DFT results

compound & space group & system & functional & result \\
\hline
MgZnO2 & Pmn21 & +0.8% biaxial strain in the (001) plane & PBE & d$_{max}$ from Mg to its first coordination shell 1.999 angstrom; perpendicular strain ε$_⊥$ along the (001) normal -0.805 % \\
MgW & Cmmm & biaxially strained by -0.75% in the (001) plane & PBEsol & d$_{max}$ from Mg to its first coordination shell 3.319 angstrom; perpendicular strain ε$_⊥$ along the (001) normal 0.330 % \\
Mg$_3$MnO$_4$ & C2/m & +1.5% strain applied along the [001] axis & PBEsol & d$_{max}$ from Mg to its first coordination shell 2.156 angstrom; mean ε$_{trans}$ -0.337 % \\
Mg$_2$SnSiN$_4$ & C2 & pressure: 8 GPa & r²SCAN & d$_{max}$ from Mg to its first coordination shell 2.075 angstrom; volumetric change -4.478 % \\
orthorhombic magnesium silicon nitride & Pna2$_1$ & biaxially strained by +1% in the (010) plane & PBEsol & d$_{max}$ from Mg to its first coordination shell 2.135 angstrom; perpendicular strain ε$_⊥$ along the (010) normal -0.837 % \\
NaMgF3 & Pnma & +1.5% biaxial strain in the (001) plane & r²SCAN & d$_{max}$ from Mg to its first coordination shell 2.002 angstrom \\
SnMgSiGeN$_4$ & Cm & biaxially strained by +2% in the (001) plane & r²SCAN & d$_{max}$ from Mg to its first coordination shell 2.130 angstrom; perpendicular strain ε$_⊥$ along the (001) normal -1.015 % \\
MgHgTe10 & C2/m & at 2 GPa & PBEsol & d$_{max}$ from Mg to its first coordination shell 2.934 angstrom; volumetric change -6.086 % \\
Mg$_2$GeSiN$_4$ & Pc & pressure: 5 GPa & PBEsol & d$_{max}$ from Mg to its first coordination shell 2.088 angstrom; volumetric change -2.806 % \\
MgHgF$_4$ & Cmmm & - & PBE & d$_{max}$ from Mg to its first coordination shell 2.076 angstrom \\
MgH2MoO5 & P-1 & -1% uniaxial strain along [001] & PBE & d$_{max}$ from Mg to its first coordination shell 2.146 angstrom; mean ε$_{trans}$ 0.190 % \\
forsterite (dimagnesium silicate) & Pnma & +1.5% strain applied along the [100] axis & r²SCAN & d$_{max}$ from Mg to its first coordination shell 2.206 angstrom; mean ε$_{trans}$ -0.303 % \\
Mg$_{14}$SiBi & Amm2 & biaxially strained by -0.75% in the (001) plane & PBE & d$_{max}$ from Mg to its first coordination shell 3.328 angstrom; perpendicular strain ε$_⊥$ along the (001) normal 0.696 % \\
MgZnCl$_4$ & C2/m & biaxially strained by +3.6% in the (100) plane & PBE+D3(BJ) & d$_{max}$ from Mg to its first coordination shell 2.537 angstrom; perpendicular strain ε$_⊥$ along the (100) normal -2.433 % \\
MgAg$_2$ & Immm & -2.25% strain applied along the [001] axis & LDA & d$_{max}$ from Mg to its first coordination shell 3.019 angstrom; mean ε$_{trans}$ 0.857 % \\
Mg$_2$CuGeO$_4$ & Cm & +0.75% strain applied along the [001] axis & rev-vdW-DF2 & d$_{max}$ from Mg to its first coordination shell 2.152 angstrom; mean ε$_{trans}$ -0.162 % \\
MgCd$_7$Se$_3$Te$_5$ & Cm & +1% strain applied along the [010] axis & PBE & d$_{max}$ from Mg to its first coordination shell 2.856 angstrom; mean ε$_{trans}$ -0.335 % \\
MgPtTiO$_4$ & Imma & +2% strain applied along the [001] axis & PBEsol & d$_{max}$ from Mg to its first coordination shell 2.080 angstrom; mean ε$_{trans}$ -0.661 % \\
MgZnF$_4$ & Cmmm & biaxially strained by -1.5% in the (001) plane & LDA & d$_{max}$ from Mg to its first coordination shell 1.977 angstrom \\
MgZn$_6$O$_7$ & Imm2 & biaxially strained by +3% in the (001) plane & PBE & d$_{max}$ from Mg to its first coordination shell 2.000 angstrom; perpendicular strain ε$_⊥$ along the (001) normal -4.655 % \\
Mg$_3$FeSi$_2$O$_8$ & Pmc2$_1$ & biaxially strained by -1% in the (001) plane & r²SCAN & d$_{max}$ from Mg to its first coordination shell 2.189 angstrom; perpendicular strain ε$_⊥$ along the (001) normal 0.871 % \\
Mg$_2$Cd$_2$Se$_3$Te & Cm & biaxially strained by -1.2% in the (001) plane & PBE & d$_{max}$ from Mg to its first coordination shell 2.789 angstrom; perpendicular strain ε$_⊥$ along the (001) normal 1.440 % \\
thortveitite-type magnesium diarsenate & C2/m & -1.6% strain applied along the [100] axis & PBEsol & d$_{max}$ from Mg to its first coordination shell 2.137 angstrom; mean ε$_{trans}$ 0.533 % \\
protoenstatite (magnesium metasilicate) & - & - & LDA & d$_{max}$ from Mg to its first coordination shell 2.264 angstrom \\
MgZrTa$_2$O$_8$ & Cm & biaxially strained by +3% in the (001) plane & PBE & d$_{max}$ from Mg to its first coordination shell 2.209 angstrom; perpendicular strain ε$_⊥$ along the (001) normal -1.591 % \\
Mg2Zn3O5 & Imm2 & +0.5% biaxial strain in the (001) plane & r²SCAN & d$_{max}$ from Mg to its first coordination shell 1.972 angstrom; perpendicular strain ε$_⊥$ along the (001) normal -0.770 % \\
MgSc$_6$HfO$_{12}$ & C2 & biaxially strained by -1.5% in the (001) plane & PBE & d$_{max}$ from Mg to its first coordination shell 2.394 angstrom; perpendicular strain ε$_⊥$ along the (001) normal 2.085 % \\
MgZn$_2$O$_3$ & Cmc2$_1$ & +1.6% strain applied along the [010] axis & PBE & d$_{max}$ from Mg to its first coordination shell 1.998 angstrom; mean ε$_{trans}$ -0.549 % \\
clinopyroxene magnesium metagermanate & C2/c & pressure: 1.5 GPa & PBE & d$_{max}$ from Mg to its first coordination shell 2.211 angstrom; volumetric change -1.330 % \\
Mg$_3$ZnO$_4$ & Cmmm & biaxially strained by -1.2% in the (001) plane & PBEsol & d$_{max}$ from Mg to its first coordination shell 2.108 angstrom; perpendicular strain ε$_⊥$ along the (001) normal 0.676 % \\
MgMo$_4$Al & C2/m & biaxially strained by -2.4% in the (001) plane & r²SCAN & d$_{max}$ from Mg to its first coordination shell 3.326 angstrom; perpendicular strain ε$_⊥$ along the (001) normal 2.286 % \\
MgCoO2 & Pmmm & - & LDA & d$_{max}$ from Mg to its first coordination shell 2.078 angstrom \\